DFT results

DFT (r2SCAN) gives a near-interface O vacancy holding 2 F atoms at Al2O3 on (0001)-oriented 4H-SiC (0.8 Å into the amorphous Al2O3 from interface 1, the Si face, (0001), of 4H-SiC against Al2O3) (remark: one site in one model; includes a wider rearrangement of the stack; not checked against measurements) a binding energy (positive if bound) relative to 2 separate atoms of interstitial F 2.8 Å into the amorphous Al2O3 (Fermi level at mid-gap of 4H-SiC) of 1.52 eV and a binding energy (positive if bound) relative to 2 separate atoms of interstitial F 2.8 Å into the amorphous Al2O3 (Fermi level at the CBM of 4H-SiC) of -1.08 eV.